We ran r²SCAN+rVV10 on a lone Re ad-atom on Cu(111) and found that its shortest interatomic distance to Cu at the top of the lowest hopping barrier is 2.42 Å, its saddle-point height over the outermost atom of the clean surface, lowest-energy hopping path is 1.91 Å, its Bader charge at the transition state for the most favourable hop is 0.15 e and its magnitude of the adatom's Hirshfeld magnetic moment (spin only) at the easiest hop's transition state is 4.01 Bohr magnetons.